Computed values

| Compound | Space group | Case | measured | Method | Remark | Result |
|---|---|---|---|---|---|---|
| ordered PuAs<sub>0.75</sub>P<sub>0.25</sub> | Pm-3m | biaxially strained by +1.5% in the (001) plane | - | MGGAC | - | density of states within about 0.2 eV of the Fermi level 0.742 states/eV per atom; spin polarisation near the Fermi level 83.81 %; largest spin moment on one atom 4.928 μB |
| Cu2ScAlSe4 | I-42m | - | - | SevenNet-0 (machine-learned potential) | - | shear modulus (Hill average) 14.57 GPa; Young's modulus (Hill average) 40.32 GPa; elastic constant C11 68.21 GPa; elastic constant C12 56.70 GPa; elastic constant C13 50.23 GPa; elastic constant C33 70.71 GPa |
| TaFeGa5 | P4/mmm | -0.75% biaxial strain in the (001) plane | - | PET-OMat-S (machine-learned potential) | - | volume 15.6 Å³ per atom |
| tungsten lead oxide (WPbO<sub>4</sub>) | P2<sub>1</sub>3 | keeping the WSnO<sub>4</sub> lattice | unstrained WPbO4 (scheelite, I41/a): band gap 3.9 eV | HSE06 | - | calculated band gap 5.67 eV |
| MgSc<sub>2</sub>SiSe<sub>6</sub> | R-3 | - | - | HSE06 | - | calculated smallest direct gap 1.448 eV; shear modulus (Hill average) 27.34 GPa; Young's modulus (Hill average) 70.06 GPa; elastic constant C11 86.80 GPa; elastic constant C12 30.88 GPa; elastic constant C13 34.35 GPa |
| potassium copper sulfide (KCu<sub>4</sub>S<sub>3</sub>) | P4/mmm | biaxially strained by -1% in the (001) plane | - | HSE06 | - | density of states within about 0.2 eV of the Fermi level 0.335 states/eV per atom; energy relative to the unstrained cell 0.905 meV/atom; mean in-plane stress, positive in tension -0.905 GPa |
| iron cadmium silicide (Fe<sub>6</sub>CdSi) | R-3m | magnetic ordering: ferromagnetic | - | PBEsol | - | density of states within about 0.2 eV of the Fermi level 0.884 states/eV per atom; spin polarisation near the Fermi level -41.28 %; largest spin moment on one atom 2.379 μB |
| V-Re compound VRe<sub>2</sub> | Fd-3m | keeping the VMn<sub>2</sub> lattice | - | MACE-MPA-0 (machine-learned potential) | - | longitudinal speed of sound in a polycrystal 7.700 km/s; transverse speed of sound in a polycrystal 3.069 km/s; elastic Debye temperature 455.3 K |
| Fe9Al8In4 | P1 | - | - | HSE06 | - | density of states within about 0.4 eV of the Fermi level 0.224 states/eV per atom; spin polarisation near the Fermi level -16.87 %; largest spin moment on one atom 2.783 μB |
| Cu<sub>2</sub>ZnSiS<sub>4</sub> | Pmn2<sub>1</sub> | - | smallest direct gap 3.32 eV (wurtz-stannite, 300 K) | PBEsol | - | calculated smallest direct gap 1.336 eV |
| ordered As<sub>2</sub>S<sub>1.5</sub>Te<sub>1.5</sub> | - | 2D sheet | - | WC | doubtful | ionization potential 5.90 eV |
| GaAl<sub>4</sub>BP<sub>6</sub> | P3m1 | - | - | PET-OMAD-S (machine-learned potential) | - | volume 18.9 Å³ per atom |